First-principles data

DFT-HSE06 run on Mg2ZnAs2 (Ibam) finished: calculated smallest valence-to-conduction band separation at the same k-point = 0.39 eV, calculated electronic band gap E_g with SOC included = 0.30 eV, calculated E_g^dir (with SOC) = 0.36 eV
DFT-HSE06 run on Cu2BeGeS4 (I-42m, #121) finished: calculated smallest valence-to-conduction band separation at the same k-point = 1.63 eV, calculated electronic band gap E_g with SOC included = 1.52 eV
r²SCAN+rVV10 run on Rb2ZnU3S8 (R3m) finished: calculated smallest valence-to-conduction band separation at the same k-point = 0.38 eV, calculated electronic band gap E_g with SOC included = 0.27 eV
DFT-HSE06 run on BaFe2Nb2O9 (Fmm2, #42) finished: calculated smallest valence-to-conduction band separation at the same k-point = 2.63 eV
DFT-HSE06 run on MgBe2TeO6 (C2/c, #15) finished: calculated smallest valence-to-conduction band separation at the same k-point = 4.82 eV, calculated electronic band gap E_g with SOC included = 4.35 eV, calculated E_g^dir (with SOC) = 4.82 eV
DFT-HSE06 run on Ho4TiO4Se4 (C2/m, #12) (remark: 4f levels left out) finished: calculated smallest valence-to-conduction band separation at the same k-point = 1.22 eV
r²SCAN+U run on NaPuVBr6 (P-31c, #163) finished: calculated smallest valence-to-conduction band separation at the same k-point = 1.52 eV, calculated electronic band gap E_g with SOC included = 1.70 eV
DFT-HSE06 run on Ba5Re3O15F (P63cm) finished: calculated smallest valence-to-conduction band separation at the same k-point = 4.13 eV, calculated electronic band gap E_g with SOC included = 4.04 eV, calculated E_g^dir (with SOC) = 4.10 eV